Computed values

formula  symmetry  theory  total magnetic moment per atom [μB per atom]
hexagonal V$_{5}$B$_{12}$  P6/mmm  DFT-PBEsol  0.00